First-principles data

Within HSE06@PBE, β-cristobalite SiO$_2$ (I-42d, No. 122) is found to have a calculated max. energy gap near E$_F$ of 7.717 eV and a calculated E$_{gap}$ (HOMO-LUMO) of 7.717 eV. As measured, SiO2 (amorphous, fused silica) has a band gap of 9.0 eV (298 K).

reidite (ZrSiO$_4$) was studied in DFT-HSE06, where its calculated max. energy gap near E$_F$ equals 5.945 eV and its calculated E$_{gap}$ (HOMO-LUMO) equals 5.945 eV. Measurements on ZrSiO4 (phase not stated) find a band gap of 6.5 eV.